RPBE//rev-vdW-DF2 predicts that the surface reaction MoO2Br2_ads → MoO2Br_ads + Br_ads on Mo(110) with 10.7 × 10¹⁴ cm⁻² of preadsorbed Si (surface cell area 1.12 nm²) (remark: no saddle, as the path falls straight to the products; the top lies below the separated reactants or products) has an apparent activation energy along the proposed path, relative to the reactant in the gas phase of -0.77 eV.